Calculations on the first transition state in the aqueous cleavage of the Al-O bond of Al(OH)2(H2O)-OSi(OH)3 (a cluster model of a silicate of Al) by HF (3 further explicit waters, etchant at 1 mol/L, a path on which the metal first binds the new group; at this point: Al-F forms and H transfer) with ωB97M-V/SMD//B3LYP-D4 yield a WBI(Al–O_leaving) of 0.57, a charge of the central Al in Knizia's intrinsic atomic orbital scheme of 1.52 e, a q_IAO(leaving O) of -1.07 e and an Al-F Wiberg bond order (forming bond) of 0.12.
Calculations on the second transition state in the aqueous cleavage of the Al-O bond of Al(OH)2(H2O)-OSi(OH)3 (a cluster model of a silicate of Al) by H2PO4⁻ (3 further explicit waters, etchant at 1 mol/L, a path on which the metal first binds the new group; at this point: H transfer) with ωB97M-V/SMD//B3LYP-D4 yield a WBI(Al–O_leaving) of 0.38, a charge of the central Al in Knizia's intrinsic atomic orbital scheme of 1.49 e and a q_IAO(leaving O) of -0.94 e.
With ωB97M-V/SMD//B3LYP-D4, we obtain for the transition state in the aqueous cleavage of the Al-O bond of [Al(OH)(H2O)4-OH2]²⁺ by water (3 further explicit waters, in pure water, water exchange; at this point: Al-O breaks) (remark: continuum solvation is poor at so high a charge) a WBI(Al–O_leaving) of 0.09, a charge of the central Al in Knizia's intrinsic atomic orbital scheme of 1.53 e and a q_IAO(leaving O) of -0.72 e.
Calculations on the second transition state in the aqueous cleavage of the Al-O bond of Al(OH)2(H2O)-OSi(OH)3 (a cluster model of a silicate of Al) by oxalic acid (3 further explicit waters, etchant at 1 mol/L, a path on which the metal first binds the new group; at this point: Al-O forms) with ωB97M-V/SMD//B3LYP-D4 yield a WBI(Al–O_leaving) of 0.58, a charge of the central Al in Knizia's intrinsic atomic orbital scheme of 1.51 e, a q_IAO(leaving O) of -1.06 e and an Al-O Wiberg bond order (forming bond) of 0.06.
Calculations on the first saddle point along the Al–O bond-breaking path for AlF2(H2O)-OAl(OH)2(H2O) (Al2O3 cluster model) + F⁻ in water (3 further explicit waters, etchant at 1 mol/L, a path on which the metal first binds the new group; at this point: Al-F forms and H transfer) with ωB97M-V/SMD//B3LYP-D4 yield a WBI(Al–O_leaving) of 0.43, a charge of the central Al in Knizia's intrinsic atomic orbital scheme of 1.56 e, a q_IAO(leaving O) of -0.92 e and an Al-F Wiberg bond order (forming bond) of 0.17.
With ωB97M-V/SMD//B3LYP-D4, we obtain for the second intermediate in the aqueous cleavage of the Al-O bond of Al(OH)2(H2O)-OSi(OH)3 (a cluster model of a silicate of Al) by H2PO4⁻ (3 further explicit waters, etchant at 1 mol/L, a path on which the metal first binds the new group; at this point: with the bond whole and a new group other than water on the metal) a WBI(Al–O_leaving) of 0.34, a charge of the central Al in Knizia's intrinsic atomic orbital scheme of 1.49 e and a q_IAO(leaving O) of -0.89 e.
Calculations on the first transition state in the aqueous cleavage of the Al-O bond of AlF2(H2O)-OAl(OH)2(H2O) (a cluster model of Al2O3) by H2O2 (keeping its O-O bond) (3 further explicit waters, etchant at 1 mol/L, a path on which the metal first binds the new group; at this point: Al-O forms) with ωB97M-V/SMD//B3LYP-D4 yield a WBI(Al–O_leaving) of 0.41, a charge of the central Al in Knizia's intrinsic atomic orbital scheme of 1.55 e, a q_IAO(leaving O) of -0.92 e and an Al-O Wiberg bond order (forming bond) of 0.12.
With ωB97M-V/SMD//B3LYP-D4, we obtain for the transition state in the aqueous cleavage of the Al-O bond of [Al(H2O)5-OH2]³⁺ by water (3 further explicit waters, in pure water, water exchange; at this point: Al-O breaks) (remark: continuum solvation is poor at so high a charge) a WBI(Al–O_leaving) of 0.09, a charge of the central Al in Knizia's intrinsic atomic orbital scheme of 1.60 e and a q_IAO(leaving O) of -0.74 e.